Simulation summary

formula & symmetry & method & shear modulus G [GPa] & elastic modulus [GPa] \\
\hline
PbGe$_3$Se$_4$ & Pm, monoclinic & r2SCAN+rVV10 & 21 & 51 \\
TiO & P-62m, hexagonal & r²SCAN & 145 & 360 \\